Calculated properties

## 4H-SiC, Mg–F complex (Mg_Si–F_i), Si_h site, net magnetic moment 1 μB when the charge is -2 and 0 μB when it is -3
DD-r2SCAN + one-dimensional multiphonon theory with HSE06 coupling results
remark: one charge is never the lowest (negative U); the pair isn't bound at some charges; such values missed their lab check badly, and real capture can be far faster
direct multiphonon-emission cross section for conduction-band electron capture at 300 K, q = -2: 1.2e-20 cm²